Calculated properties

With r2SCAN on HSE06 geometries, we obtain for Zn on Sn's site in rutile SnO2 (P42/mnm) (charge +1, spin 3/2, about Cs symmetry, nucleus: Sn with 6 O at 2.06 to 2.09 Å, 4.24 Å from the atom with the most spin, mean of 2 alike) (remark: a lower, rearranged state exists; the isotropic part lacks core polarization) an isotropic ¹¹⁹Sn hyperfine coupling constant A_iso of 13.5 MHz and an anisotropic ¹¹⁹Sn hyperfine coupling constant b (A∥ = a + 2b) of -0.44 MHz.